Simulation summary

| compound | space group | case | theory | remark | result | measured |
|---|---|---|---|---|---|---|
| orpiment (arsenic trisulfide) | - | Br dopant on a S site (site 1 of 3), substituted fraction x = 1/24 | MS1 | doubtful: it includes the strain energy of another functional's geometry | substitution energy E_sub 1.10 eV | - |
| Cu2ZnSiS4 | Pmn21 | Sc substituting for Zn, 1 in 4 | CAM-B3LYP | doubtful | calculated widest band gap in the vicinity of the Fermi level 3.911 eV | undoped Cu2ZnSiS4 (orthorhombic wurtz-stannite, Pmn21): optical gap 3.25 eV (optical band edge) |
| monoclinic Ti₂Se₃ | P2₁/m, #11 | - | LDA | - | mean density of states in a window of roughly ±0.4 eV centred on EF 0.734 states/eV per atom | - |
| Sr₂Ni₃ | - | (100)-oriented film, around 8 angstroms thick, outermost strontium swapped out for barium | r2SCAN | doubtful: the cell isn't fully relaxed | mean density of states in a window of roughly ±0.2 eV centred on EF 0.663 states/eV per atom; spin polarization near the Fermi level -61.24 %; largest atomic spin magnetic moment 0.397 μ_B | - |
| rhombohedral Hf₆NbC₇ | R3̄m, #166 | neutral C monovacancy (site 1 of 4), supercell size: 42 atoms | r2SCAN | - | mean density of states in a window of roughly ±0.4 eV centred on EF 0.173 states/eV per atom | - |
| (110)-oriented tetragonal Cu₈Al surface | I4/mmm, #139 | t_film = 10.8 Å | r2SCAN+D3(BJ)-ATM | - | work function φ 4.47 eV | - |
| (100)-oriented tetragonal GdCo₂B₂C surface | I4/mmm, #139 | t_film = 7.0 Å | PBEsol | - | work function φ 4.25 eV | - |
| orthorhombic ordered Sc₀.₅In₀.₅N | Pmc2₁, #26 | - | HSE06 | - | calculated band-gap energy 2.80 eV | - |
| monoclinic Sc₆AsP₂Sb₃ | C2/m, #12 | - | PBEsol | - | bulk modulus K 85 GPa | - |
| AlGeTe3 | - | neutral Ge vacancy in a sheet, 40-atom cell | HSE06 | doubtful | total spin magnetic moment of the cell 2 μ_B | - |
| tetragonal Sn₂SiGeO₈ | I4̄m2, #119 | - | PBEsol | - | elastic stiffness coefficient c44 73.65 GPa; Voigt-Reuss-Hill Poisson ratio ν_VRH 0.319; polycrystalline longitudinal elastic wave velocity vl 7.256 km s⁻¹; isotropic aggregate VS 3.743 km s⁻¹; ΘD (elastic) 559.2 K | - |
| (010)-oriented monoclinic HgIn₂PbCl₄ surface | C2/m, #12 | t_film = 6.5 Å | r2SCAN | - | calculated band-gap energy 1.75 eV | - |
| monoclinic stannous chloride | C2/m, #12 | - | HSE06 | - | conduction-band effective mass 0.44 m₀ | - |
| orthorhombic vanadium pentoxide | Fdd2, #43 | N dopant on an O site (site 1 of 3), 10% N doping | PBEsol | - | total spin magnetic moment of the cell 1 μ_B; largest atomic spin magnetic moment 0.537 μ_B | - |
| monoclinic Ba₆S₅Te | C2/m, #12 | Bi dopant on a Te site, substituted fraction x = 1/4 | HSE06 | - | calculated widest band gap in the vicinity of the Fermi level 0.977 eV; calculated electronic gap between occupied and empty levels 0.962 eV; total spin magnetic moment of the cell 1 μ_B | - |
| (110)-oriented tetragonal WCo₂Al surface | P4/mmm, #123 | t_film = 7.6 Å | r2SCAN | - | calculated band-gap energy 0.00 eV | - |